Calculated properties

formula, case, theory, remark, "adsorption energy of the reactant in the initial state, negative when bound [eV]", "reaction energy before product desorption, relative to the separated reactants [eV]", "energy of reaction from isolated reactants to desorbed products, with the surface in its most stable structure found [eV]"
CuCl(110), "ligand transfer Cl* + H(Me2amd) → Me2amd* + HCl (Me2amd = N,N'-dimethylacetamidinate), which hands Me2amd to a top Cu atom (originally bonded to 3 Cl), 1.60 nm² slab cell", ωB97M-V//r²SCAN+rVV10, "not checked against measurements; the whole slab distorted, so it may not be the real surface", -1.27, 0.29, 0.25